Crystal & Space group & System & Method & Remark & Defect formation energy [eV] \\
\hline
InGa3P2As2 & P-4m2 & neutral H interstitial, 32-atom cell, from the pure elements & r²SCAN & - & 1.83 \\
Hf4AlC2Te & P-6m2 & neutral Al-on-Hf antisite (site 1 of 2), 32-atom cell, from the pure elements & HSE06 & doubtful: it includes the strain energy of another functional's geometry & 2.64 \\
Au6 Mg1 Pt1 & C2/m & neutral point defect V$_{\mathrm{Mg}}$, 32-atom host supercell, chemical potentials taken from the elemental phases & GGA-PBEsol & - & 2.83 \\
Co3 Ir3 Ru1 & P6$_3$/m & neutral point defect V$_{\mathrm{Co}}$, 28-atom host supercell, chemical potentials taken from the elemental phases & r²SCAN & doubtful & 1.65 \\
Zr6CoCl15 & Im-3m & neutral Cu interstitial, 44-atom cell, from the pure elements & GGA-PBEsol & doubtful & 2.12 \\
C1 Co1 Rh1 Y2 & P4/mmm & neutral point defect V$_{\mathrm{Co}}$, 30-atom host supercell, chemical potentials taken from the elemental phases & r²SCAN & - & 2.85 \\
Pt2 Se10 Ta2 Ti1 & P1 & neutral point defect Se$_{\mathrm{i}}$, 30-atom host supercell, chemical potentials taken from the elemental phases & HSE06+D3(BJ) & doubtful: it includes the strain energy of another functional's geometry & 1.36 \\
Ca1 Cu1 La1 Te3 & Cmcm & neutral point defect V$_{\mathrm{Ca}}$, 36-atom host supercell, chemical potentials taken from the elemental phases & r²SCAN+SOC & doubtful: it includes the strain energy of another functional's geometry & 4.42 \\
Co1 Mn1 Ni1 Pd1 & P4$_2$/mmc & neutral point defect Mn$_{\mathrm{Co}}$, 32-atom host supercell, chemical potentials taken from the elemental phases & GGA-PBEsol & - & 0.15 \\
cubic Hf3N4 & I-43d & neutral N interstitial, 28-atom cell, N-rich & SevenNet-l3i5 (machine-learned potential) & - & 2.72 \\
C3 Cr2 La2 & C2/m & neutral point defect H$_{\mathrm{i}}$, 28-atom host supercell, chemical potentials taken from the elemental phases & HSE06 & doubtful: it includes the strain energy of another functional's geometry & -0.44 \\
Ag2 Al1 In1 Sc4 & R$\bar{3}$m & neutral point defect In$_{\mathrm{Ag}}$, 32-atom host supercell, chemical potentials taken from the elemental phases & MACE-MPA-0 (machine-learned potential) & - & -0.22 \\
Bi3 Mg8 Pt2 & Cmmm & neutral point defect Mg$_{\mathrm{Pt}}$, 26-atom host supercell, chemical potentials taken from the elemental phases & HSE06 & doubtful: it includes the strain energy of another functional's geometry & 3.42 \\
Ca2AgIn8 & P4/mmm & neutral Ag vacancy, 44-atom cell, from the pure elements & PET-MAD-S 1.6 (machine-learned potential) & - & 0.36 \\
Ag2 In9 Sr3 & C2/m & neutral point defect H$_{\mathrm{i}}$, 28-atom host supercell, chemical potentials taken from the elemental phases & r²SCAN & - & 0.39 \\
Mo3 Se2 Te6 W1 & Cm & neutral point defect W$_{\mathrm{Mo}}$ (site 2 of 3), 24-atom host supercell, chemical potentials taken from the elemental phases & r²SCAN+rVV10 & - & 0.55 \\
ZrNbMn4 & F-43m & neutral Mn-on-Zr antisite, 24-atom cell, from the pure elements & r²SCAN+rVV10 & - & 1.06 \\
K3 O9 Pb1 Ta2 & P$\bar{3}$m1 & neutral point defect V$_{\mathrm{O}}$ (next to 1 Pb and 1 Ta), 30-atom host supercell, chemical potentials taken from the elemental phases & r²SCAN & - & -0.15 \\
LaCu7O12 & Im-3 & neutral La-on-Cu antisite (6-fold site), 40-atom cell, from the pure elements & HSE06 & doubtful: it includes the strain energy of another functional's geometry & -6.22 \\
In3GaSe2S2 & P3m1 & neutral In vacancy (site 2 of 6), 48-atom cell, from the pure elements & rVV10 & - & 2.02 \\
Br1 Cl1 Fr1 I1 & R3m & neutral point defect F$_{\mathrm{i}}$, 32-atom host supercell, chemical potentials taken from the elemental phases & r²SCAN & - & -0.78 \\
As2 Hf1 Sb2 Zr3 & P3m1 & neutral point defect Sb$_{\mathrm{i}}$, 32-atom host supercell, chemical potentials taken from the elemental phases & GGA-PBEsol & - & 4.03 \\
Al3 Au2 Cu1 Hf3 & P31m & neutral point defect Al$_{\mathrm{Hf}}$, 27-atom host supercell, chemical potentials taken from the elemental phases & LDA & doubtful: it includes the strain energy of another functional's geometry & 0.93 \\
B2 Co9 Si4 & I$\bar{4}$2m & neutral point defect V$_{\mathrm{Co}}$ (12-fold site), 30-atom host supercell, chemical potentials taken from the elemental phases & HSE06 & doubtful: it includes the strain energy of another functional's geometry & 1.84 \\
Ir2 Mg1 O6 & P4$_2$/mnm & neutral point defect V$_{\mathrm{Ir}}$, 36-atom host supercell, chemical potentials taken from the elemental phases & MS0 & doubtful: it includes the strain energy of another functional's geometry & 5.56 \\
MnPt3Ni8 & P2/m & neutral Pt vacancy (next to 12 Ni), 24-atom cell, from the pure elements & r²SCAN & - & 2.41 \\
Cs4 Fe2 O5 & C2/c & neutral point defect V$_{\mathrm{O}}$ (site 2 of 3), 44-atom host supercell, chemical potentials taken from the elemental phases & r²SCAN+rVV10 & not the ground state; doubtful: it includes the strain energy of another functional's geometry & 3.76 \\
Ga3 Pd1 Rh2 Sc3 & P31m & neutral point defect Ga$_{\mathrm{Rh}}$, 27-atom host supercell, chemical potentials taken from the elemental phases & GGA-PBEsol & - & 0.46 \\
Mg4 Sr3 Y1 & P4/mmm & neutral point defect V$_{\mathrm{Y}}$, 32-atom host supercell, chemical potentials taken from the elemental phases & HSE06 & doubtful: it includes the strain energy of another functional's geometry & 1.56 \\
As3 Ga5 N2 & C2 & neutral point defect V$_{\mathrm{Ga}}$ (site 3 of 3), 30-atom host supercell, chemical potentials taken from the elemental phases & PET-OMat-S (machine-learned potential) & - & 3.14 \\
Pd3AuP8 & R-3 & neutral P vacancy (next to 1 Au, 1 P and 2 Pd), 24-atom cell, from the pure elements & GGA-PBEsol & - & 1.69 \\
In1 K1 O2 & R$\bar{3}$m & neutral point defect K$_{\mathrm{i}}$, 28-atom host supercell, chemical potentials taken from the elemental phases & MS0 & doubtful: it includes the strain energy of another functional's geometry & 5.15 \\